{"formula": "N on O's site with added H near the interface of amorphous Al2O3 on amorphous InGaZn4O7", "case": "2.2 Å into the amorphous InGaZn4O7 from interface 1", "xc": "TASK", "remark": "one site in one model; the glass itself may hold the carrier; the passivant doesn't stay bonded at the defect; includes a wider rearrangement of the stack; its depth differs with its charge; the same calculation in HSE06 missed its lab check", "Et − Ev (+5/+1), a-InGaZn4O7 [eV]": 0.11, "Et − Ev (+5/0), a-InGaZn4O7 [eV]": 0.16}